Calculated properties

According to r2SCAN+rVV10 with HSE06 band edges, P-4m2 AlInAs2(100) [zincblende (110)] on I-42d CuInSe2(110) has a valence band discontinuity ΔEv (positive if higher in AlInAs2) of 0.177 eV and a conduction band discontinuity ΔEc (positive if higher in AlInAs2) of 0.834 eV.